Simulation summary

When Pd6CuNiZn4 [I4/mmm, tetragonal] is calculated with SevenNet-l3i5 (machine-learned potential), the maximum zone-centre vibrational frequency of the computational cell is 202.1 cm⁻¹. We ran DFT-HSE06 on CoGa2Se4 [I-42m] (+1.5% biaxial strain in the (001) plane, other dimensions held) and found that its maximum zone-centre vibrational frequency of the computational cell is 288.0 cm⁻¹, its max. atomic spin moment m_s is 2.598 μ_B, its E_strained − E_unstrained is 3.665 meV atom⁻¹ and its average in-plane stress (tensile positive) is 1.527 GPa. When RhAsSe [P213, cubic] is calculated with DFT-r2SCAN, the maximum zone-centre vibrational frequency of the computational cell is 273.9 cm⁻¹. We ran PET-OMat-S (machine-learned potential) on Ca2ReNi2 [C2/m] (on the lattice of Ca2MnNi2) and found that its maximum zone-centre vibrational frequency of the computational cell is 249.6 cm⁻¹.